Simulation summary

According to HSE06, Mo3PtS4Te4 (R3m) (remark: doubtful: it includes the strain energy of another functional's geometry) has a formation enthalpy of -0.53 eV per atom.